{"compound": "Ta3B4", "space_group": "Immm", "system": "Ru substituting for Ta (7-fold site), 1 in 15", "method": "SCAN+rVV10", "remark": "doubtful: it includes the strain energy of another functional's geometry", "substitution energy E_sub [eV]": 1.54}
{"compound": "Ag2CdSe4Sn", "space_group": "#6", "system": "neutral Cd-on-Sn antisite (Cd_Sn), 32-atom cell, from the pure elements", "method": "MS-PBEl", "remark": "doubtful: it includes the strain energy of another functional's geometry", "defect formation enthalpy ΔHf [eV]": 0.10}
{"compound": "Si3Sn2", "space_group": "#8", "system": "Sb at the Sn position (Sb_Sn) (site 1 of 4), 1 in 12", "method": "vdW-DF3-opt2", "N(E) within ~0.4 eV of EF [states/eV per atom]": 0.205}
{"compound": "AlCo2Ni", "space_group": "#119", "system": "(100) surface plane, 9.1 Å film", "method": "MACE-MPA-0 (machine-learned potential)", "γ_surf [J/m^2]": 2.23}
{"compound": "Sc5Bi3SbTe", "space_group": "Cm", "method": "r²SCAN", "theoretical energy band gap [eV]": 0.00}
{"compound": "GaS", "space_group": "#12", "system": "neutral S vacancy (V_S) (site 3 of 3), 36-atom cell, S-rich", "method": "PBEsol+D3", "remark": "doubtful: it includes the strain energy of another functional's geometry", "defect formation enthalpy ΔHf [eV]": 2.85}
{"compound": "AgCu2La8", "space_group": "#12", "method": "GGA-PBEsol", "N(E) within ~0.4 eV of EF [states/eV per atom]": 1.109, "polycrystalline shear modulus in the Voigt-Reuss-Hill approximation [GPa]": 14.76, "modulus of elasticity (Hill average) [GPa]": 39.11, "ν (Hill average)": 0.325, "vL (polycrystal) [km/s]": 2.828, "isotropic aggregate VS [km/s]": 1.440}
{"compound": "Mo2Se3Te", "system": "neutral Se-on-Te antisite (Se_Te) in a sheet, 36-atom cell", "method": "vdW-DF2", "remark": "doubtful", "EA [eV]": 4.38}
{"compound": "AgAl2Au2Mg", "space_group": "#164", "system": "(10-10) surface plane, 3.9 Å film", "method": "N12", "remark": "doubtful: it includes the strain energy of another functional's geometry", "γ_surf [J/m^2]": 1.24}
{"compound": "Al3Ta5", "space_group": "#65", "system": "In at the Al position (In_Al) (next to 4 Al and 8 Ta), 1 in 12", "method": "LDA", "N(E) within ~0.4 eV of EF [states/eV per atom]": 0.616}
{"compound": "HfN4TiZr2", "space_group": "#12", "system": "neutral N vacancy (V_N) (next to 1 Hf, 2 Ti and 3 Zr), 32-atom cell", "method": "r²SCAN", "N(E) within ~0.4 eV of EF [states/eV per atom]": 0.373}
{"compound": "CoMnPd6", "space_group": "#123", "system": "neutral Co vacancy (V_Co), 32-atom cell, from the pure elements", "method": "r²SCAN", "defect formation enthalpy ΔHf [eV]": 1.09}
{"compound": "GeS2", "space_group": "#7", "system": "Se at the S position (Se_S) (site 7 of 12), 1 in 24", "method": "r²SCAN", "theoretical largest gap near EF [eV]": 2.660, "theoretical E_LUMO − E_HOMO [eV]": 2.660, "experiment": "undoped GeS2 (phase not stated): band gap = 3.4 eV"}
{"compound": "As2Ca", "space_group": "#62", "system": "(001) surface plane, 20.7 Å film", "method": "r2SCAN+D3(BJ)+SOC", "work function φ [eV]": 3.46}
{"compound": "Cl2O2W", "space_group": "#9", "method": "r2SCAN+rVV10", "E_form [eV per atom]": -1.82, "experiment": "Cl2O2W (phase not stated): formation enthalpy = -791 kJ/mol (single crystal)"}
{"compound": "As3In7P3Sb", "space_group": "#44", "system": "S at the P position (S_P) (site 2 of 3), 1 in 6", "method": "r2SCAN+SOC", "remark": "doubtful: it includes the strain energy of another functional's geometry", "substitution energy E_sub [eV]": 0.11}
{"compound": "LiYB4H16", "space_group": "P-42m", "system": "neutral F interstitial, 44-atom cell", "method": "HSE06+D3(BJ)", "theoretical largest gap near EF [eV]": 6.330, "theoretical E_LUMO − E_HOMO [eV]": 0.404, "net spin magnetization integrated over the cell [μB]": 1, "maximum atom-resolved spin moment [μB]": 0.055}
{"compound": "Cr2FeTe4", "space_group": "#12", "system": "Sb at the Te position (Sb_Te) (5-fold site), 1 in 16", "method": "r²SCAN", "remark": "doubtful", "substitution energy E_sub [eV]": 0.64}
{"compound": "CaNRh", "space_group": "#123", "system": "Cl at the N position (Cl_N), 1 in 8", "method": "MS0", "remark": "doubtful: it includes the strain energy of another functional's geometry", "substitution energy E_sub [eV]": 0.99}
{"compound": "FeIr4Ta3", "space_group": "#65", "method": "GGA-PBEsol", "theoretical energy band gap [eV]": 0.00}
{"compound": "Al2As5Ga4Sb", "space_group": "#1", "system": "neutral Al-on-Ga antisite (Al_Ga) (site 2 of 4), 24-atom cell", "method": "r²SCAN", "mean outward NN displacement Δr around the defect [Å]": -0.003, "maximum atomic displacement in the host lattice [Å]": 0.007}
{"compound": "AtTl", "space_group": "#225", "system": "neutral Tl-on-At antisite (Tl_At), 32-atom cell", "method": "r²SCAN", "remark": "doubtful: the cell's symmetry or starting geometry may have kept it from a lower structure", "mean outward NN displacement Δr around the defect [Å]": -0.072, "maximum atomic displacement in the host lattice [Å]": 0.072}
{"compound": "Hf2PdGe2", "space_group": "P4/mbm", "method": "r²SCAN", "N(E) within ~0.4 eV of EF [states/eV per atom]": 0.360}
{"compound": "Rh4CuAl3", "space_group": "Pmmm", "system": "neutral Cu-on-Al antisite (14-fold site), 32-atom cell", "method": "r2SCAN+SOC", "N(E) within ~0.4 eV of EF [states/eV per atom]": 0.453}
{"compound": "Se3Zr", "space_group": "#11", "system": "Li at the Se position (Li_Se) (site 2 of 3), 1 in 24", "method": "vdW-DF-C09", "theoretical E_LUMO − E_HOMO [eV]": 0.000}
{"compound": "LiPd4Sb3Sr2", "space_group": "#115", "method": "GGA-PBEsol", "atomic volume [Å³/atom]": 21.8}
{"compound": "Cd6HgS4Se3", "space_group": "#160", "system": "Zn at the Cd position (Zn_Cd) (site 4 of 6), 1 in 18", "method": "HSEsol", "theoretical largest gap near EF [eV]": 1.232, "theoretical E_LUMO − E_HOMO [eV]": 1.232}
{"compound": "Ti5Co7", "space_group": "P-3m1", "method": "MEAM (force field)", "atomic volume [Å³/atom]": 12.6}
{"compound": "AsCaPSrZn", "space_group": "#36", "system": "neutral Zn-on-P antisite (Zn_P), 30-atom cell, from the pure elements", "method": "r²SCAN", "defect formation enthalpy ΔHf [eV]": 3.63}
{"compound": "Al6Cu2RuW", "space_group": "#5", "system": "Ni at the Cu position (Ni_Cu) (14-fold site), 1 in 6", "method": "r²SCAN", "N(E) within ~0.4 eV of EF [states/eV per atom]": 0.449}
{"compound": "InMg2N", "space_group": "#166", "method": "r²SCAN", "remark": "doubtful", "mean Fermi velocity ⟨vF⟩ [10⁵ m/s]": 5.768}
{"compound": "cubic F6Rb2Ti", "method": "r²SCAN", "a [Å]": 8.580}